Compound	System	Functional	Remark	Result
amorphous HfO2 with 6.7 OH per nm²	N atom (bonded to 2 C and Mo; one of 2 alike) of intact adsorbed Mo(NMe2)4, coverage 0.84 per nm²	r2SCAN+rVV10	one small patch, and a learned potential made the glass; a lower magnetic state wasn't used; at best metastable, as a reacted form is lower	shortest N–C bond length 1.45 angstrom; longest N–C bond length 1.46 angstrom; interatomic distance between bonded N and Mo atoms 1.95 angstrom; perpendicular height above the outermost heavy atom of the adsorbate-free substrate 0.9 angstrom
clean GaN(10-10) slab	N atom (in C6H16NSi; bonded to 2 C and Si, and to Ga of the surface) of reacted SiH3(NiPr2) (split into C6H16NSi (on Ga and N) and H (on Ga)), at a coverage of 1.01/nm²	r2SCAN+rVV10	other products may be lower	shortest N–C bond length 1.52 angstrom; longest N–C bond length 1.53 angstrom; interatomic distance between bonded N and Si atoms 1.84 angstrom; adsorbate–surface N–Ga bond length 2.28 angstrom; perpendicular height above the outermost heavy atom of the adsorbate-free substrate 2.1 angstrom
SiO2(101) (α-cristobalite, 4.9 NH2 nm⁻²)	N atom (in C6H18N3Zr; bonded to 2 C and Zr; one of 3 alike) of the adsorbed product of the step N-H* + Zr(NMe2)4 → N-Zr(NMe2)3* + HNMe2, at a coverage of 0.61/nm²	r2SCAN+rVV10	one of several forms of this termination; the surface is metastable, as it has a lower form; the product may have lower forms	shortest N–C bond length 1.44 angstrom; longest N–C bond length 1.45 angstrom; interatomic distance between bonded N and Zr atoms 2.09 angstrom; perpendicular height above the outermost heavy atom of the adsorbate-free substrate 2.1 angstrom